First-principles data

Within r²SCAN+rVV10, TaPtSe2Te2 (space group P-3m1) is found to have a bulk modulus of 40 GPa.
ScCuP2Se6 (space group P-31c) was studied in MACE-MPA-0+D3(BJ) (machine-learned potential), where its lowest optical phonon at the zone centre (negative if imaginary) equals -45.33 cm⁻¹.
Within rev-vdW-DF2+SOC, orthorhombic Ce2PdPt5Al4 (space group No. 65) (at the lattice parameters of Ca2PdPt5Al4) (remark: doubtful) is found to have a density of states within about 0.4 eV of the Fermi level of 1.595 states/eV per atom.
AuCl3 (space group P21/c) (at 4 GPa) was studied in r²SCAN+D3(BJ) (remark: doubtful), where its hole mass (harmonic mean over directions) equals 1.543 m_e.